Simulation summary

Compound  Space group  System  Functional  Remark  Result
bulk AlF3  R-3c  etch reaction AlF3(s) + 2 Hdmae(g) → AlF(dmae)2(g) + 2 HF(g) (dmae = 2-dimethylaminoethoxide)  HSE06-D3(BJ)//r2SCAN+rVV10  only r2SCAN+rVV10 has a lab check's verdict  overall reaction energy per atom removed 2.14 eV
cleavage of the Si–H bond in the Si(SiH3)3–H cluster model of silicon by F⁻ in aqueous solution  -  extra explicit H2O: 3, etchant: 1 mol/L, pathway: direct, no adduct  ωB97M-V/SMD//B3LYP-D4  this method missed its lab check  Gibbs free energy of association of the separated reactants into the reactant complex at 25 °C 30.3 kJ/mol; transition-state Gibbs energy with respect to the separated reactants at 25 °C (Si-F bond forming, Si-H bond breaking, hydrogen transfer) 129.8 kJ/mol; ΔG(separated reactants → product complex) at 25 °C 2.9 kJ/mol